| Formula | Space group | System | Method | Remark | Result |
|---|---|---|---|---|---|
| OH-terminated α-cristobalite SiO2(101), 4.9 single SiOH/nm² | - | reaction O-H* + MoOCl4 → O-MoOCl3* + HCl (first ligand exchange), 1.63 nm² surface cell | ωB97M-V//r²SCAN+rVV10 | not checked against measurements | pre-reaction adsorption energy, negative when bound -0.97 eV; overall reaction energy, from separated reactants to separated products -0.17 eV; ΔE_rxn from the separated reactants to the separated products, at the most favourable site found -0.44 eV; E_rxn with the gaseous product still adsorbed, relative to the separated reactants -0.80 eV; desorption energy E_des (gaseous product) 0.62 eV |
| amorphous In-Ga-O with In:Ga = 1:5 | - | Ga atom (bonded to 4 O at 1.81 to 1.87 Å), quenched, defect-free, sample ID 2 | r²SCAN with semicore states | such values missed their lab check; a learned potential made the glass | ⁷¹Ga quadrupole coupling constant (C_Q) 23.8 MHz |
| wurtzite zinc monoxide | - | arsenic substitutional on oxygen, charge +1, spin 1, about C1 symmetry, nucleus: O with 4 Zn at 1.92 to 1.99 Å, 3.31 Å from the atom with the most spin | HSE06 | - | local p-channel spin population (PAW-sphere projection) 0.041 electrons |
| La on Hf's site in a stack of monoclinic HfO2(010) between TiN(001) electrodes | - | 2.8 Å from the electrode's outer plane at interface 1, at a site bonded to 7 O, 9.4×10¹³ per cm² | r²SCAN | one site in one model; not checked against measurements | ΔEf at the electrode Fermi energy (reference states: dhcp-La, hcp-Hf) -0.11 eV |
| amorphous indium gallium zinc oxide with an atomic ratio of In:Ga:Zn = 3:1:1 | - | In atom (bonded to 5 O; to 4 O without the defect; 2.62 Å from the defect) at an O vacancy (charge 0; the missing O was bonded to 2 In and 1 Zn; nearest metals In at 2.0 Å, Zn at 2.1 Å, In at 2.6 Å, In at 2.7 Å and Ga at 3.4 Å) | HSE06 on r²SCAN geometries | such values missed their lab check, which had only other elements; a learned potential made the glass; it may ionize in a larger cell | ¹¹⁵In NQCC (C_Q) -218 MHz |
| reaction MoI* + H* → Mo* + HI* on Si-terminated hexagonal MoSi2(10-11) | - | - | harmonic transition-state theory on r²SCAN+rVV10//rev-vdW-DF2 | the same calculation in rev-vdW-DF2 missed its lab check on barriers | base-10 logarithm of the per-site forward rate constant in s⁻¹ at 200 °C and unit coverages -14.9; base-10 logarithm of the per-site forward rate constant in s⁻¹ at 300 °C and unit coverages -9.7; base-10 logarithm of the per-site forward rate constant in s⁻¹ at 400 °C and unit coverages -6.0; log10 of the site-normalized backward rate constant in s⁻¹ at unit coverages, 300 °C 13.1 |
| isolated neutral V–Tl atom pair | - | ΔE = E_pair − ΣE_atom, lowest electronic state identified | scalar-relativistic ωB97M-V | not checked against measurements; lacks spin-orbit coupling, which matters here | interaction potential at an internuclear distance of 1 Å 181.2 eV; interaction potential at an internuclear distance of 1.1 Å 119.6 eV; interaction potential at an internuclear distance of 1.2 Å 80.57 eV; interaction potential at an internuclear distance of 1.3 Å 54.59 eV; interaction potential at an internuclear distance of 1.4 Å 36.90 eV; interaction potential at an internuclear distance of 1.5 Å 24.90 eV |
| amorphous In-Zn-O with In:Zn = 1:1 | - | In atom (bonded to 6 O; to 5 O without the defect; 3.01 Å from the defect) at an O vacancy (charge +2; the missing O was bonded to 2 In and 1 Zn; nearest metals In at 2.1 Å, Zn at 2.2 Å, In at 2.3 Å, Zn at 2.9 Å and In at 2.9 Å) | LAK on r²SCAN geometries | such values missed their lab check, which had only other elements; a learned potential made the glass | ¹¹⁵In NQCC (C_Q) 338 MHz |
| S substituting for one Ti atom at a depth of 4.0 Å in Al-terminated Al3Ti(110) | - | S moves off-site on relaxation | rev-vdW-DF2 | this method missed its lab check on pure metals | S-for-Ti substitutional energy with μ(S) = E(H2S, gas) − E(H2, gas) and μ(Ti) = E(solid Ti) per atom 1.23 eV |
| aqueous conversion of [MoO2(C2H2O3)(OH)(H2O)]⁻ (distorted octahedral, singlet, ligand bound by 1 alcohol O and 1 carboxyl O) to [MoO2(C2H2O3)(OH)]⁻ (square pyramidal, singlet, ligand bound by 1 alcohol O and 1 carboxyl O) | - | balanced by liquid water; ligand, in any protonation state: glycolate | ωB97M-V/SMD//B3LYP-D4 with no outer waters | not checked against measurements | standard ΔG at 25 °C -7.1 kJ/mol |
| bare Cu(111) | - | ordered monolayer of the thiol C11H22S (R-SH → RS* + ½ H2, R = undec-10-enyl), 4.55 molecules per nm², 1 per cell | r²SCAN+rVV10 on rev-vdW-DF2 geometries | not checked against measurements | work function of the unfunctionalized surface 4.94 eV |
| clean Si(111)-2×2 with adatoms | - | band of the Si-Si stretch of SiH3 bonded to Si (mixed with the Si-Si stretch of SiH2 bonded to two Si; motion of the slab's own bonds; one mode per cell) at the reacting site after the step Si2H6(g) → Si2H5* + H* (at an adatom and the nearest rest atom (bare Si and bare Si)), cell area 1.5 nm² | rev-vdW-DF2 | not checked against measurements; the product may have lower forms | out-of-plane IR intensity per cell 0.6 km/mol |
| CCN* → CN* + C* on Si-terminated NbSi2(10-12) | - | - | rev-vdW-DF2 | not checked against measurements; the surface itself rearranges | ΔrE for separately adsorbed species 0.63 eV |
| La,Ta-codoped polar orthorhombic ZrO2 (Pca2₁) with 6.25% La and 6.25% Ta on the cation sites | - | (001) film, -2% biaxial strain, Zr28La2Ta2O64 SQS cell, single domain, axis 1 = long axis, axis 3 ∥ P (fluorite reference) | PBEsol | not checked against measurements | elastic stiffness coefficient c44 (Voigt notation) 79 GPa; elastic stiffness coefficient c55 (Voigt notation) 85 GPa; elastic stiffness coefficient c66 (Voigt notation) 128 GPa |
| pristine Rh(111) | - | N atom (bonded to O and N, and to Rh of the surface) of intact adsorbed N2O, surface coverage 1.01 nm⁻² | PBEsol ΔSCF on r²SCAN+rVV10 geometries | at best metastable, as a reacted form is lower | binding energy Eb of the nitrogen 1s level with respect to the Fermi energy after calibration to one experimental line 401.05 eV |
| F-43m 3C-SiC with P impurities filling 3.12% of the Si sites (N_P = 1.5×10²¹ cm⁻³) | - | non-SOC calculation, ordered array of neutral impurities, host at its undoped r2SCAN lattice constants | LAK on r²SCAN geometries | not checked against measurements | Fermi level relative to the conduction band minimum in the rigid-band model of the undoped host with the same number of electrons 0.627 eV; rigid-band DOS at EF of the host at the same n-type carrier concentration 4e+21 per eV per cm³ |
| In2O3 (amorphous) | - | O atom (bonded to 4 In; 3.35 Å from the defect) at interstitial H (charge +1; as a hydroxyl; nearest metals In at 2.6 Å, In at 2.8 Å, In at 2.9 Å, In at 3.2 Å and In at 3.3 Å) | HSE06 on r²SCAN geometries | such values missed their lab check; a learned potential made the glass | ¹⁷O quadrupole coupling constant (C_Q) 2.02 MHz |
| NaSi6 | Cmcm | crystal structure from r²SCAN, cell edges a, b, c in order of increasing length | HSE06 | - | ρ₀λ product along a (constant mean free path approximation) 13.3 ×10⁻¹⁶ Ω m²; b-axis ρ₀λ figure of merit in the constant-mean-free-path approximation 61.3 ×10⁻¹⁶ Ω m²; (ρ₀λ)_c, constant mean free path 28.0 ×10⁻¹⁶ Ω m²; product of bulk resistivity and electron mean free path ρ0λ (constant λ, conductivity averaged over directions) 23.6 ×10⁻¹⁶ Ω m² |
| BPSG oxide with atomic ratios B/Si = 3/14 and P/Si = 2/14 (simulation cell Si28B6P4O75) | - | one NH3 molecule | PBE0-D3(BJ) on r²SCAN+rVV10 geometries | not checked against measurements; the glass is a bond-switching model; in some cells a lower path may be missing, or the barrier is only a lower bound for its path | median permeation barrier over 5 cells (highest point on the lowest-barrier path through the glass, relative to the free gas) 0.45 eV |
| platinum monosilicide | Pnma | random substitution of silicon by platinum, 6.0 defects per 100 lattice sites, i.e. 12% of the Si sublattice, static lattice, directionally averaged | LDA + Kubo-Greenwood on PBEsol geometries | not checked against measurements; the perfect host distorts too; part may come from the host's own distortion; a cell changed shape, which a film might not allow | ρ0 113 μΩ·cm; residual resistivity per unit defect concentration 19 μΩ cm per % of sites |
| Si27C18O45H54 model of organosilicate glass (SiCOH) with a methyl-to-silicon ratio of 2:3 | - | reaction Si-O + H2O → Si-OH + H-O of one molecule with one Si-O bond, at one 1.64 Å bond picked for a low product, with the attacked Si bonded to 3 O and 1 C, and the leaving O to 2 Si at an angle of 140° to the bond, before the molecule comes | r²SCAN+rVV10 | the glass is a bond-switching model | net Bader charge of the silicon atom under attack 3.16 e; leaving O Bader charge -1.65 e |
| wurtzite GaN with 4.17% Sr and 4.17% Sn on the cation sublattice | - | stress-free, Ga44Sr2Sn2N48 SQS supercell, one configuration | HSE06 | not checked against measurements | longitudinal bulk acoustic wave velocity along the c axis, open circuit 7.71 km/s |
| gas-phase reaction W(OMe)5 → W(OMe)4 + OMe | - | - | r²SCAN-D4//PBE0-D3(BJ) | not checked against measurements | bond dissociation energy at 298 K (as an enthalpy) 304.5 kJ/mol |
| gas-phase reaction SiO → O + Si | - | - | PBE0-D3(BJ) | not checked against measurements | reaction enthalpy at 298 K 760.2 kJ/mol; molar reaction entropy at 298 K, 1 bar 117 J/(mol K) |